Calculated properties

compound & case & method & remark & computed mean position of the Sn s gap level above E$_{VBM}$ [eV] & computed lowest energy of the Sn-derived s level in the gap, relative to the valence band maximum [eV] & computed top of the tin s level in the band gap relative to the valence band maximum [eV] & filling of the Sn s level in the gap [%] & share on Sn of the Sn s level in the gap [%] \\
\hline
MgZnO$_2$(Pmc21):Sn_Mg 6.25%, 1.3×10²¹ cm⁻³ & periodically doped ordered alloy, neutral impurities, r2SCAN cell parameters from before doping, excluding SOC & r2SCAN & not checked against measurements & 1.50 & 1.28 & 1.54 & 100 & 29 \\